Computed values

amorphous form of InGaZnO4, O atom (neighbours Ga at 1.85 Å (which has 4 O), Ga at 1.93 Å (5 O), In at 2.09 Å (4 O)), defect-free quenched configuration #7, spectral broadening 1 eV, measured ZnO peak used as the energy calibration standard | r2SCAN with half a core hole (remark: not checked against measurements; a learned potential made the glass) | peak cross-section of the O K-edge absorption (1st of 2 peaks) 1.15 Mb | peak cross-section of the O K-edge absorption (2nd of 2 peaks) 0.45 Mb
a-In–Ga–Zn–O with cation ratio In:Ga:Zn = 5:1:3, O atom (neighbours Zn at 2.00 Å (which has 4 O), In at 2.17 Å (6 O), In at 2.17 Å (5 O), In at 2.20 Å (5 O); 2.75 Å from the defect) at an O vacancy (charge +2; the missing O was bonded to 3 In and 1 Zn; nearest metals In at 2.3 Å, In at 2.3 Å, Zn at 2.6 Å, In at 2.6 Å and In at 3.7 Å), broadened by 1 eV, energy scale aligned to the experimental peak of ZnO | r2SCAN with a full core hole (remark: not checked against measurements; a learned potential made the glass) | peak cross-section of the O K-edge absorption (1st of 4 peaks) 0.69 Mb | peak cross-section of the O K-edge absorption (2nd of 4 peaks) 0.64 Mb | peak cross-section of the O K-edge absorption (3rd of 4 peaks) 0.85 Mb | peak cross-section of the O K-edge absorption (4th of 4 peaks) 0.58 Mb
amorphous In-Zn oxide (In:Zn = 1:3), O atom (of a hydroxyl; neighbours Zn at 2.03 Å (which has 4 O), Zn at 2.04 Å (4 O), Zn at 2.09 Å (4 O); H at 1.003 Å; 1.0 Å from the defect) at interstitial H (charge +1; as a hydroxyl; nearest metals Zn at 2.3 Å, Zn at 2.4 Å, Zn at 2.4 Å, Zn at 2.6 Å and Zn at 2.6 Å), 1 eV broadening, energy scale calibrated to ZnO's measured peak | LAK with a full core hole on r2SCAN geometries (remark: not checked against measurements; a learned potential made the glass) | peak cross-section of the O K-edge absorption (the only peak) 1.43 Mb
a-In–Ga–Zn–O with cation ratio In:Ga:Zn = 2:1:1, O atom (neighbours Zn at 2.00 Å (which has 4 O), Zn at 2.05 Å (4 O), In at 2.06 Å (5 O), Zn at 2.11 Å (4 O)), defect-free quenched configuration #3, spectral broadening 1 eV, measured ZnO peak used as the energy calibration standard | LAK with a full core hole on r2SCAN geometries (remark: not checked against measurements; a learned potential made the glass) | peak cross-section of the O K-edge absorption (the only peak) 1.16 Mb
a-In–Ga–Zn–O with cation ratio In:Ga:Zn = 1:1:2, O atom (neighbours Ga at 1.81 Å (which has 4 O), In at 2.04 Å (5 O), In at 2.17 Å (6 O)), quenched sample #4, defects: none, rearranged to lower energy, broadening: 1 eV, energy calibration: measured ZnO peak | LAK with a full core hole on r2SCAN geometries (remark: not checked against measurements; a learned potential made the glass) | peak cross-section of the O K-edge absorption (1st of 3 peaks) 0.89 Mb | peak cross-section of the O K-edge absorption (2nd of 3 peaks) 0.76 Mb | peak cross-section of the O K-edge absorption (3rd of 3 peaks) 0.76 Mb
amorphous In-Ga oxide (In:Ga = 1:1), O atom (of a hydroxyl; neighbours In at 2.13 Å (which has 6 O), In at 2.16 Å (5 O), Ga at 2.28 Å (6 O); H at 0.985 Å; 0.99 Å from the defect) at interstitial H (charge +1; as a hydroxyl; nearest metals In at 2.6 Å, Ga at 2.8 Å, In at 2.8 Å, Ga at 3.0 Å and Ga at 3.0 Å), 1 eV broadening, energy scale calibrated to ZnO's measured peak | r2SCAN with half a core hole (remark: not checked against measurements; a learned potential made the glass) | peak cross-section of the O K-edge absorption (1st of 2 peaks) 0.67 Mb | peak cross-section of the O K-edge absorption (2nd of 2 peaks) 1.52 Mb
a-In–Ga–Zn–O with cation ratio In:Ga:Zn = 10:1:1, O atom (neighbours In at 2.14 Å (which has 6 O), In at 2.17 Å (6 O), In at 2.20 Å (6 O)), defect-free quenched configuration #1, spectral broadening 1 eV, measured ZnO peak used as the energy calibration standard | LAK with a full core hole on r2SCAN geometries (remark: not checked against measurements; a learned potential made the glass) | peak cross-section of the O K-edge absorption (1st of 3 peaks) 1.24 Mb | peak cross-section of the O K-edge absorption (2nd of 3 peaks) 0.77 Mb | peak cross-section of the O K-edge absorption (3rd of 3 peaks) 0.38 Mb
a-In–Ga–Zn–O with cation ratio In:Ga:Zn = 1:1:4, O atom (neighbours Zn at 1.91 Å (which has 4 O), Zn at 1.99 Å (4 O), Zn at 2.06 Å (4 O), In at 2.17 Å (6 O)), defect-free quenched configuration #2, spectral broadening 1 eV, measured ZnO peak used as the energy calibration standard | LAK with a full core hole on r2SCAN geometries (remark: not checked against measurements; a learned potential made the glass) | peak cross-section of the O K-edge absorption (1st of 2 peaks) 1.31 Mb | peak cross-section of the O K-edge absorption (2nd of 2 peaks) 0.52 Mb